Calculated properties

orthorhombic antiperovskite Ba3SiO, (001) face, 14.8 Å film by hybrid DFT (HSE06) => conduction band minimum below the vacuum level 1.28 eV
Rb2LiCrI6, thin (10-10)-oriented layer, about 14 Å thick (on the ordered crystal's own axes), with Cl for the outermost I by DFT-PBEsol => conduction band minimum below the vacuum level 3.91 eV
brookite (TiO2), (010) face, 4.6 Å film by DFT-PBEsol => conduction band minimum below the vacuum level 4.70 eV; vs lab value: TiO2 (phase not stated): electron affinity 4.1 eV
SiSe (Cmc21), sheet, 2 layers by vdW-DF-cx => conduction band minimum below the vacuum level 4.05 eV